{"compound": "IrCu", "space_group": "R-3m", "method": "DFT (r2SCAN)", "volume [Å³ per atom]": 13}
{"compound": "AlSbSiO6", "space_group": "No. 102", "method": "DFT (r2SCAN)", "volume [Å³ per atom]": 9}